Computed values

r2SCAN gives KFeCr4Se8 [F-43m] a net spin moment of 0.50 μB/atom.
r2SCAN gives Ba2GaSbO6 [Fm-3m] a V/N of 13.1 Å^3/atom.
r2SCAN+U predicts that Ba2InUO6 [Fm-3m] has a volumetric mass density of 7.58 g cm⁻³ and an energy relative to competing phases of 6 meV/atom.
r2SCAN gives K2Cd2Te3 [Cmc21] a net spin moment of 0.00 μB/atom.
PBEsol+DMFT at 600 K with a fixed double counting, paramagnetic predicts that NaCo4Se4 [Cmmm] (double counting: fixed, kelvin: 600) has a calculated paramagnetic-phase band gap from dynamical mean-field theory of 0.0 eV, a correlation-induced mass enhancement calculated with DMFT of 2.3, an electronic specific heat coefficient γ per formula unit from dynamical mean-field theory of 87.4 mJ/(mol K²), a maximum persistent local magnetic moment along one axis in the paramagnetic state (DMFT) of 1.0 μ_B and a largest equal-time local moment ⟨m_z²⟩^(1/2) from dynamical mean-field theory (DMFT) of 1.74 μ_B.
PBE gives Ca3IrSi [Pmc2_1] a calculated band-gap energy of 0.00 eV.
r2SCAN gives RbAu4Pb [F-43m] a heat of formation of -0.07 eV/atom.
HSE06 gives cubic perovskite LiBaH3 a calculated min. direct gap of 3.65 eV.
r2SCAN predicts that Rh14B5 [Cm] has a heat of formation of -0.20 eV/atom.
r2SCAN+rVV10 predicts that PbSb2O6-type SrSb2O6 [P-31m] has an incompressibility of 106 GPa.
HSE06 gives Zr2TeBr6 [C2/m] a calculated min. direct gap of 1.87 eV.
a learned potential, on a structure that the potential relaxed and DFT didn't gives BeMnAl2O6 [P-1] a mean atomic volume of the structure optimised with a machine-learned potential and not with DFT of 8.44 Å^3/atom, an E_f (MLIP energy and geometry, not DFT-relaxed) of -2.889 eV/atom and a MLIP energy above competing phases (MLIP-relaxed structure, no DFT relaxation) of 49 meV/atom.
r2SCAN gives MoO2(OH)2 [Fmm2] a V/N of 10.9 Å^3/atom.
r2SCAN predicts that Rb2Mo3Se7 [P321] has a V/N of 28.2 Å^3/atom.
r2SCAN gives Ag5Fe3Al2S10 [Pm] a ferromagnetic stabilization energy relative to the lowest competing magnetic order of -407 meV per magnetic atom.
HSE06 predicts that LiPbCu2F7 [Cc] has a calculated band-gap energy of 4.44 eV.
HSE06 gives SrO [Cm] a calculated band-gap energy of 2.07 eV. Measurements on SrO (Fm-3m) find a band gap of 5.77 eV.
r2SCAN gives Mo4BP3 [Cmcm] a V/N of 13.4 Å^3/atom.
PBE gives HoRuB2 [Pnma] a heat of formation of -0.62 eV/atom.
r2SCAN+U+rVV10 gives RbMnO2 [Pmn21] a site magnetic moment (max.) of 3.32 μ_B, a μ_0M_s of 0.00 T and a ferromagnetic stabilization energy relative to the lowest competing magnetic order of -38 meV per magnetic atom.
r2SCAN+rVV10 predicts that EuB2OF6 [P-1] (remark: the magnetic order is undecided) has a site magnetic moment (max.) of 6.83 μ_B, a μ_0M_s of 0.74 T and a ferromagnetic stabilization energy relative to the lowest competing magnetic order of 0.0 meV per magnetic atom.
r2SCAN gives SrMoO4 [P-4] an incompressibility of 66 GPa. Measurements on SrMoO4 (I41/a) find a bulk modulus of 73 GPa.
r2SCAN gives Mn2Al3 [P4_132] a volumetric mass density of 4.54 g cm⁻³, an energy relative to competing phases of 92 meV/atom, a cohesion energy of 3.65 eV/atom and a density of states at the Fermi energy of 0.42 per eV per atom.
PBE gives NaCeSe2 [R-3m] an incompressibility of 33 GPa.
r2SCAN gives Al2SiO2N2 [P21/m] a volumetric mass density of 3.05 g cm⁻³ and a cohesion energy of 6.12 eV/atom. As measured, Al2SiO2N2 (β, P63/m) has a density of 3.046 g/cm³ (calculated from lattice parameters).
r2SCAN gives Ca2GaTaO6 [P2_1/c] a heat of formation of -3.05 eV/atom.
r2SCAN gives TiNiAs [P-62m] a volumetric mass density of 7.33 g cm⁻³, an energy relative to competing phases of 22 meV/atom, a cohesion energy of 4.87 eV/atom and a density of states at the Fermi energy of 0.17 per eV per atom.
r2SCAN predicts that Li3B2O4F [P-1] has a heat of formation of -2.66 eV/atom.
HSE06 predicts that Lu2SeO6 [P321] has a calculated band-gap energy of 4.54 eV.
r2SCAN gives Mg3Ag8Ga5 [Cmmm] a V/N of 17.1 Å^3/atom.
r2SCAN+U gives CrMoO4 [Cm] a heat of formation of -2.15 eV/atom.
r2SCAN gives TiP2Se3S3 [P-3] a V/N of 25.7 Å^3/atom.